At the PET-OMat-S (machine-learned potential) level, a substitutional Ge impurity at the Si site (site 1 of 2) in trigonal MgRh₂Zn₃Si₂ (#156) (1 in every 8 substituted) shows a ΔE_sub of 0.37 eV.